DFT results

Formula  Space group  System  Functional  Remark  Transition level above valence band (0/-2) [eV]  Transition level below conduction band (0/-2) [eV]
InGaZnO4  No. 10  In vacancy, alloy with ordered site occupancy  HSE06  the host may rearrange around v_In(0)  1.38  1.60